{"compound": "Ba2LuSbO6", "space_group": "Fm-3m", "method": "r2SCAN, averaged at 300 K", "average hole effective mass [mₑ]": 2.73}
{"compound": "trigonal BiSbSe2Br2", "space_group": "P3m1", "method": "r2SCAN+rVV10, averaged at 300 K", "average hole effective mass [mₑ]": 1.24}
{"compound": "orthorhombic InOCl", "space_group": "Pmmn", "method": "a calculation of effective masses (r2SCAN on HSE06+D3's structure, without spin-orbit coupling)", "average hole effective mass [mₑ]": 1.70, "electron effective mass for density of states calculations [mₑ]": 0.35, "m*e along the lightest axis [mₑ]": 0.30, "m*e along the heaviest axis [mₑ]": 0.43, "energy separation to the next conduction band at the CBM [eV]": 2.73, "hole DOS mass [mₑ]": 5.94}
{"compound": "rhombohedral lithium lanthanum iron oxide (LiLa2FeO6)", "space_group": "R-3", "method": "r2SCAN, averaged at 300 K", "average hole effective mass [mₑ]": 2.74}
{"compound": "monoclinic thallium iron gallium sulfide (Tl2FeGaS4)", "space_group": "C2", "method": "r2SCAN+rVV10, averaged at 300 K", "average hole effective mass [mₑ]": 1.29}
{"compound": "monoclinic YInGe2O7", "space_group": "C2", "method": "a calculation of effective masses (r2SCAN on HSE06's structure, without spin-orbit coupling)", "average hole effective mass [mₑ]": 2.60, "electron effective mass for density of states calculations [mₑ]": 0.37, "m*e along the lightest axis [mₑ]": 0.35, "m*e along the heaviest axis [mₑ]": 0.39, "energy separation to the next conduction band at the CBM [eV]": 2.95, "hole DOS mass [mₑ]": 2.98}
{"compound": "orthorhombic potassium platinum telluride (K2Pt3Te4)", "space_group": "Fmmm", "method": "r2SCAN+rVV10, averaged at 300 K", "average hole effective mass [mₑ]": 0.40}
{"compound": "monoclinic Ga3BO6", "space_group": "Cm", "method": "r2SCAN, averaged at 300 K", "average hole effective mass [mₑ]": 8.97}
{"compound": "orthorhombic Hg2AlPSe2", "space_group": "Cmc21", "method": "a calculation of effective masses (r2SCAN on HSE06's structure, without spin-orbit coupling)", "average hole effective mass [mₑ]": 1.01, "electron effective mass for density of states calculations [mₑ]": 0.11, "m*e along the lightest axis [mₑ]": 0.11, "m*e along the heaviest axis [mₑ]": 0.12, "energy separation to the next conduction band at the CBM [eV]": 0.75, "hole DOS mass [mₑ]": 1.26}
{"compound": "GeTe3I2", "space_group": "P-3m1", "method": "r2SCAN, averaged at 300 K", "average hole effective mass [mₑ]": 0.81}
{"compound": "cubic indium bromide (InBr)", "space_group": "Pm-3m", "method": "r2SCAN+rVV10, averaged at 300 K", "average hole effective mass [mₑ]": 0.27}
{"compound": "orthorhombic SrSnO3", "space_group": "Pnma", "method": "r2SCAN, averaged at 300 K", "average hole effective mass [mₑ]": 2.06}